{"formula": "ordered HgSe₀.₈Te₀.₂", "sg": "R3m, no. 160", "xc": "SevenNet-0 (machine-learned potential)", "bulk modulus [GPa]": 40}
{"formula": "Nb₉Cu", "sg": "Cmmm, no. 65", "xc": "PET-OMat-S (machine-learned potential)", "bulk modulus [GPa]": 166}
{"formula": "TaPt₆Ga", "sg": "Cmmm, no. 65", "xc": "MACE-MPA-0 (machine-learned potential)", "bulk modulus [GPa]": 251}
{"formula": "Ta5W4Al", "sg": "P4/mmm", "xc": "HSE06 hybrid DFT", "bulk modulus [GPa]": 236}
{"formula": "Sc₂Rh₄GaAl", "sg": "P4/mmm, no. 123", "xc": "DFT (PBEsol)", "bulk modulus [GPa]": 183}
{"formula": "MoPt5", "sg": "P-62m", "xc": "MACE-MPA-0 (machine-learned potential)", "bulk modulus [GPa]": 257}
{"formula": "Na₂MgSnSSe₃", "sg": "Cm, no. 8", "xc": "PET-OMAD-S (machine-learned potential)", "bulk modulus [GPa]": 29}
{"formula": "Sm₆TaO₁₂", "sg": "R3̄, no. 148", "xc": "SevenNet-l3i5 (machine-learned potential)", "bulk modulus [GPa]": 132}
{"formula": "Ru₂FeNiAl₄", "sg": "P4mm, no. 99", "xc": "PET-OMat-S (machine-learned potential)", "bulk modulus [GPa]": 171}
{"formula": "SiSeS", "sg": "P4̄m2, no. 115", "xc": "rev-vdW-DF2", "bulk modulus [GPa]": 34}
{"formula": "Ti₃Se₂Te₄", "sg": "P3̄m1, no. 164", "xc": "r2SCAN+D3(BJ)", "bulk modulus [GPa]": 34}
{"formula": "TiTaNbCo", "sg": "F4̄3m, no. 216", "xc": "r2SCAN meta-GGA", "bulk modulus [GPa]": 183}
{"formula": "Ba₄Pd", "sg": "Pm3̄m, no. 221", "case": "with the lattice vectors of Ba₄Ni", "xc": "HISS", "bulk modulus [GPa]": 17}
{"formula": "Hf2SnO", "sg": "Cc", "xc": "MACE-MPA-0 (machine-learned potential)", "bulk modulus [GPa]": 115}
{"formula": "HfPd9Ga2", "sg": "P4/mmm", "case": "on the lattice of HfPd9Sn2", "xc": "PET-MAD-S 1.6 (machine-learned potential)", "bulk modulus [GPa]": 116}
{"formula": "Ag₇Ge", "sg": "Fm3̄m, no. 225", "xc": "PET-OMAD-S (machine-learned potential)", "bulk modulus [GPa]": 110}
{"formula": "AsO₂", "sg": "Pmna, no. 53", "xc": "r2SCAN+D3(BJ)", "bulk modulus [GPa]": 74}
{"formula": "Zr4MoN4", "sg": "I4/m", "xc": "PET-OMAD-S (machine-learned potential)", "bulk modulus [GPa]": 218}
{"formula": "HgIrF₆", "sg": "R3̄, no. 148", "xc": "SevenNet-0 (machine-learned potential)", "bulk modulus [GPa]": 13}
{"formula": "Cs₂CdAsH", "sg": "P2₁/m, no. 11", "xc": "PET-OMat-S (machine-learned potential)", "bulk modulus [GPa]": 13}
{"formula": "V₇Rh", "sg": "I4/mmm, no. 139", "xc": "MACE-MPA-0 (machine-learned potential)", "bulk modulus [GPa]": 206}
{"formula": "VTaS4", "sg": "P2/c", "xc": "DFT (PBEsol)", "bulk modulus [GPa]": 90}
{"formula": "Rb₂MgCdF₆", "sg": "Fm3̄m, no. 225", "xc": "PET-MAD-S 1.6 (machine-learned potential)", "bulk modulus [GPa]": 68}
{"formula": "Sc₅AgAu₄", "sg": "P4/mmm, no. 123", "xc": "PET-OMat-S (machine-learned potential)", "bulk modulus [GPa]": 95}
{"formula": "RbLiGeF₆", "sg": "P312, no. 149", "xc": "PET-MAD-S 1.6 (machine-learned potential)", "bulk modulus [GPa]": 31}
{"formula": "Ir3PtPd3Al", "sg": "C2/c", "xc": "PET-OMat-S (machine-learned potential)", "bulk modulus [GPa]": 232}
{"formula": "Nb₂RuCo₃", "sg": "R3̄m, no. 166", "xc": "MACE-MPA-0 (machine-learned potential)", "bulk modulus [GPa]": 257}
{"formula": "CaCoAuSi₂", "sg": "I4̄m2, no. 119", "xc": "HSE06 hybrid DFT", "bulk modulus [GPa]": 96}
{"formula": "TiMoAs", "sg": "P6̄2m, no. 189", "xc": "MACE-MPA-0 (machine-learned potential)", "bulk modulus [GPa]": 198}
{"formula": "W3As4", "sg": "I4/mmm", "xc": "DFT (PBEsol)", "bulk modulus [GPa]": 159}
{"formula": "FeCo₉Pd₂", "sg": "P3m1, no. 156", "case": "with the lattice vectors of FeCo₉Ni₂", "xc": "EAM (force field)", "bulk modulus [GPa]": 238}
{"formula": "Bi2OS2", "sg": "P4/nmm", "xc": "rVV10", "bulk modulus [GPa]": 65}